First-principles data

When an interstitial Ni atom in amorphous SiOC with 9% C and no H (Fermi level at the middle of the band gap) is calculated with HSE06 on r2SCAN geometries (remark: not checked against measurements; the glass is a bond-switching model), the most stable charge state is 1 e.
When an Rh atom inserted into amorphous MgAl2O4 (Fermi level at the middle of the band gap) is calculated with PBEsol on r2SCAN geometries (remark: not checked against measurements; a learned potential made the glass), the most stable charge state is 0.00 e.
We ran DD-PBE0 on r2SCAN geometries on an Mo atom inserted into amorphous Al2SiO5 (Fermi level at the middle of the band gap) (remark: not checked against measurements; a learned potential made the glass; a higher charge may be more stable) and found that its most stable charge state is 2 e.
When an extra Mo atom in amorphous Sc2O3 (Fermi level at mid-gap) is calculated with r2SCAN+rVV10 on r2SCAN geometries (remark: not checked against measurements; a learned potential made the glass), the most stable charge state is 4 e.
When interstitial Y in a-C:H (36 at.% H) (Fermi level at the middle of the band gap) is calculated with HSE06 on r2SCAN geometries (remark: not checked against measurements; the glass is a bond-switching model; the cell was lower at charge 0, which isn't counted), the most stable charge state is 1 e.
When an Mo atom inserted into amorphous ZrSiO4 (Fermi level at the middle of the band gap) is calculated with r2SCAN+rVV10 on r2SCAN geometries (remark: not checked against measurements; a learned potential made the glass; a higher charge may be more stable), the most stable charge state is 2 e.
We ran PBEsol on r2SCAN geometries on an extra Ca atom in amorphous La2Si2O7 (Fermi level at mid-gap) (remark: not checked against measurements; a learned potential made the glass) and found that its most stable charge state is 2 e.
We ran r2SCAN+rVV10 on r2SCAN geometries on an Zr atom inserted into amorphous InGaZnO4 (Fermi level at the middle of the band gap) (remark: not checked against measurements; a learned potential made the glass; the cell was lower at charge +3, which isn't counted) and found that its most stable charge state is 4 e.